DFT results

SrAg2In5 in #71, (100) surface plane, 11.0 Å film by PBEsol -> surface energy 0.7 J m-2
Na3LiRu4O8 in #12 by r2SCAN -> formation enthalpy -1.2 eV atom⁻¹
V2Mn3Al in #123 by MACE-MPA-0 (machine-learned potential) -> V/N 12 A^3/atom
NbVO5 in #31 by HSE06 -> lattice parameter along the a axis 3.693 Å, b-axis lattice constant 4.071 Å, cell length c 12.21 Å
Ti6TaAlC4 in #187, neutral Va_Ti (site 3 of 3), 48-atom cell by r2SCAN -> mean density of states in a window of roughly ±0.4 eV centred on EF 0.466 states/eV per atom
Zr2V3Ir in #166 by LDA (remark: doubtful: the average over energy may be far from the value at the Fermi level itself, and can even change the other way) -> mean density of states in a window of roughly ±0.4 eV centred on EF 0.902 states/eV per atom
MgSn2 in #12, (110) surface plane, 12.3 Å film by PBEsol -> mean NN distance 2.984 Å, geometric slab thickness excluding atomic radii 11.03 Å, min. internuclear distance 2.880 Å
HfSn2S6 in C2/m by r2SCAN -> calculated smallest valence-to-conduction band gap at the same k-point 1.468 eV
Li2MgTiO4 in #119, neutral Li_i, 40-atom cell by B3LYP -> calculated largest energy gap near the Fermi level 3.170 eV, calculated E_LUMO − E_HOMO 0.000 eV
Ir3Pt in #166, (11-20) surface plane, 5.5 Å film by r2SCAN -> mean NN distance 2.551 Å, geometric slab thickness excluding atomic radii 4.051 Å, min. internuclear distance 2.523 Å
BaAs3 in #12 by mBEEF -> V/N 29 A^3/atom
HfPd2Te6 in P-3m1, Pt substituting for Pd, 1 in 8 by r2SCAN+D3(BJ) -> lattice parameter along the a axis 4.014 Å, cell length c 17.42 Å, ⟨d⟩ from the doped site to its 6 NNs 2.682 Å, relative variation of the volume per atom 0.146 %
2H-BaNiO3 in P63/mmc, Si substituting for O, 1 in 18 by r2SCAN+rVV10 -> ΔE_sub 1.4 eV
Zr6IrSn2 in P-62m, Sb substituting for Sn, 1 in 6 by LDA -> mean density of states in a window of roughly ±0.4 eV centred on EF 1.004 states/eV per atom
PdPb2 in #140, (100) surface plane, 13.8 Å film by PBEsol -> electron work function 3.9 eV
TaW2Mo5 in #131 by r2SCAN -> formation enthalpy -0.1 eV atom⁻¹